Computed values

r2SCAN meta-GGA run on SiGe(110) contacted by Sc₅Si₃ finished: interfacial energy per unit area (γ_int) = 0.54 J m-2
HSE06 with spin–orbit coupling run on In0.5Ga0.5P/Al0.5625Ga0.4375As on GaAs(001) finished: barrier height for electrons going from In₀.₅Ga₀.₅P to Al₀.₅₆₂₅Ga₀.₄₃₇₅As = 0.183 eV, barrier height for holes going from In₀.₅Ga₀.₅P to Al₀.₅₆₂₅Ga₀.₄₃₇₅As = -0.167 eV, calculated band gap of In₀.₅Ga₀.₅P = 1.940 eV, calculated band gap of Al₀.₅₆₂₅Ga₀.₄₃₇₅As = 1.956 eV
r2SCAN+rVV10 with HSE06 band edges run on Ge(100) [Fd-3m]/MgB₇(010) [Imma] heterojunction finished: barrier height for holes going from Ge to MgB₇ = 0.98 eV, barrier height for electrons going from MgB₇ to Ge = -0.50 eV
r2SCAN+rVV10 with dielectric-dependent hybrid r2SCAN band edges run on InP(110) [F-43m]/AlAs(110) [F-43m] heterojunction finished: barrier height for holes going from InP to AlAs = 0.27 eV
r2SCAN+rVV10 with HSE06 band edges run on MnBi(10-10) [P6₃/mmc]/AlInAs₂(100) [P-4m2] [zincblende (110)] contact (remark: this method failed a lab check: a barrier's change between two metals on one substrate) finished: n-type barrier height = 0.51 eV, p-type barrier height = 0.89 eV
r2SCAN+rVV10 with HSE06 band edges run on P-3m1 Sb2Te(0001) on P-3m1 Hf2N2S(0001) (remark: this method failed a lab check: a barrier's change between two metals on one substrate) finished: n-type barrier height = 0.13 eV, p-type barrier height = 1.62 eV
r2SCAN with HSE06 band edges run on Ag on ZnTe(001) (remark: this method failed a lab check: a barrier's change between two contacts on one III–V crystal; this method failed a lab check: a barrier's change between two nitrides or other such compounds on Si or Ge) finished: n-type barrier height = 1.27 eV, p-type barrier height = 0.69 eV
r2SCAN+rVV10 run on Sn(101) [I4₁/amd] deposited on TiSi₂(021) [Cmcm] finished: ideal work of separation = 1.48 J m-2, d_min (film–substrate) = 2.61 angstrom, Φ(Sn) − Φ(TiSi₂) = -0.58 eV
r2SCAN with HSE06 band edges run on AlN(000-1) contacted by ZrBi (remark: this method failed its lab check) finished: n-type barrier height = 1.83 eV, p-type barrier height = 3.78 eV
r2SCAN+rVV10 run on Pm-3m CuAu3(100) on F-43m BN(100) finished: d_min (film–substrate) = 1.94 angstrom, interface dipole Δ = 0.65 eV
r2SCAN with HSE06 band edges run on AlGaSb₂(001) contacted by RhTe₂ (remark: this method failed its lab check) finished: n-type barrier height = 0.56 eV, p-type barrier height = 0.29 eV
r2SCAN+rVV10 run on Im-3m Cr(100) on P63/mmc BaAgP(10-10) finished: d_min (film–substrate) = 2.37 angstrom, interface dipole Δ = 0.43 eV